HgZnS2 (P3m1) by PBE → second-order elastic constant C13 39.21 GPa, second-order elastic constant C33 114.5 GPa, second-order elastic constant C44 19.32 GPa, isotropic Poisson ratio (VRH) 0.333, longitudinal wave speed cL in a polycrystal 3.836 km s⁻¹, transverse elastic wave velocity in the polycrystal 1.919 km s⁻¹
WMoGeSi (Pmm2) by r2SCAN → formation energy from the elements -0.01 eV atom⁻¹
trigonal SiC (P3m1), (0001) in-plane biaxial strain of -1.5% by PBE → E_strained − E_unstrained 8.723 meV atom⁻¹, average in-plane stress (σxx + σyy)/2 (tensile > 0) -8.599 GPa
tetragonal ordered Sc0.5In0.5N (P-4m2), uniaxial strain ε = +2.4% along [001] by PBE → E_strained − E_unstrained 2.089 meV atom⁻¹, uniaxial normal stress (compression negative) 1.909 GPa
cubic Na (Im-3m) by r2SCAN → bulk modulus B0 8 GPa [experiment: bulk modulus = 6.6 GPa (bcc, single crystal, 300 K, adiabatic)]
cubic Ag (Fm-3m), (001) in-plane biaxial strain of +1.5%, no out-of-plane cell relaxation by PBEsol → ρλ product along [001] 8.513 10⁻¹⁶ Ω m², E_strained − E_unstrained 5.194 meV atom⁻¹, average in-plane stress (σxx + σyy)/2 (tensile > 0) 3.225 GPa
trigonal Be2ZnCu3 (P-3m1) by LAK → electronic density of states near the Fermi level (within about 0.4 eV) 0.227 states/eV per atom
Sr3PbTe4 (Pm-3m) by PBEsol → ⟨ε∞⟩ 9.208, polarization-averaged long-wavelength refractive index 3.034, linear birefringence (e-ray index minus o-ray index) 0.000
ceria (CeO2) (Fm-3m), +2% uniaxial strain along [111] by LAK (remark: doubtful) → electron band mass 3.74 mₑ
TiAgAl2 (P-6m2) by PBEsol → atomic volume 16.1 Å^3/atom
ZnO (F-43m) by PBE+U → energy relative to wurtzite 8.15 meV atom⁻¹
trigonal La2Te2S (P-3m1) by PBEsol → minimum optical phonon frequency ω_min at the Γ point (imaginary modes negative) 41.75 cm-1